Calculated properties

At the DD-RSH-CAM level, Ca_Al in InAl₇N₈ (Cm, no. 8) (ordered-alloy cell, site 2a, N coordination number 4, mean interatomic distance to these N atoms 1.91 Å) shows a distance from the Ca atom to its nearest neighbour, N (charge 0) of 2.22 Å, a displacement of the Ca atom from the lattice site (charge 0) of 0.08 Å, a distance from the Ca atom to its nearest neighbour, N (charge -1) of 2.21 Å and a displacement of the Ca atom from the lattice site (charge -1) of 0.04 Å.
According to DD-RSH-CAM, Ca_Si in α-Si₃N₄ (Wyckoff position 6c, coordinated by 4 N at an average distance of 1.74 Å) has a distance from the Ca atom to its nearest neighbour, N (charge -2) of 2.24 Å and a displacement of the Ca atom from the lattice site (charge -2) of 1.98 Å.